First-principles data

formula; system; method; remark; result
amorphous InGaZnO4 of low density (5.24 g/cm³); "Ga atom (with a share of the trapped electrons; neighbours O at 1.86, 1.89 and 1.91 Å; nearest metal Ga at 2.57 Å; 1.57 Å from the defect) at an O vacancy (charge 0; the missing O was bonded to 2 Ga and 1 Zn; nearest metals Ga at 1.4 Å, Ga at 1.6 Å, Zn at 2.2 Å, Ga at 3.3 Å and In at 3.3 Å)"; LAK on r2SCAN geometries; "such values missed their lab check; a learned potential made the glass; the sign means little, as η is near 1"; "C_Q (e²qQ/h) of ⁷¹Ga -19.2 MHz; quadrupolar asymmetry 0.87"
amorphous SiO2 with 4.1 OH per 100 Å² of surface; "reaction O-[C5H13O2Si]* + RuCp2 → O-Ru(C5H5)* + [C5H13O2Si]C5H5 (RuCp2 = bis(cyclopentadienyl)ruthenium) at a full inhibitor layer of trimethoxy(propyl)silane (bound by Si(nPr)(OMe)3 + H* → SiC5H13O2* + CH4O; 2.8 per nm²), less one molecule per cell,, 1.45 nm² periodic slab model"; rev-vdW-DF2//r2SCAN+rVV10; "not checked against measurements; one patch of a glass that a learned potential made; the separated products may be too high; the slab has a lower form"; ΔEr for non-interacting reactants going to non-interacting products 3.36 eV